PBEsol predicts that a lone Zr ad-atom on Pd(100) has a nearest-neighbor Pd distance at the lowest-energy site of 2.45 Å, an adsorption height at the most stable site, measured from the clean surface's topmost atom of 1.47 Å, a QTAIM (Bader) charge at the minimum-energy site of 1.43 e and an abs(μ_spin) on the adatom (Hirshfeld, lowest site) of 0.00 μ_B.